Computed values

formula & space group & case & theory & result & measured \\
\hline
wurtzite gallium(III) nitride & - & +2.4% [1$\bar{1}$00] uniaxial strain, lateral dimensions fixed & LAK & computed minimum direct energy gap 2.502 eV & unstrained GaN (hexagonal, P63mc): band gap = 3.4 eV \\
Cd4MgZnSe5Te & Cm & - & DFT-LDA & volume 27 Å³/atom & - \\
BaSbH & R3m, no. 160 & - & r2SCAN-L & formation energy -0.7 eV per atom & - \\
Rb$_{2}$NaZrOF$_{5}$ & I4mm, no. 107 & - & DFT-LDA & effective mass of electrons 4.65 m0 & - \\